First-principles data

TiAuAl (space group F-43m)
functional: hybrid DFT (HSE06)
calculated smallest direct gap: 1.261 eV

WCuAl2 (space group P4/mmm)
functional: EAM (force field)
remark: doubtful: it relaxed to a cell whose proportions differ from the given one's by over 8%
elastic constant C11: 78.16 GPa
elastic constant C12: 145.2 GPa
elastic constant C13: 98.73 GPa
elastic constant C33: 148.2 GPa
elastic constant C44: 44.61 GPa

W5Cu (space group Cmmm)
functional: DFT (r2SCAN)
formation energy: 0.32 eV per atom

W2B3 (space group Imm2)
functional: hybrid DFT (HSE06)
remark: without LO-TO splitting
highest zone-center phonon: 836 cm⁻¹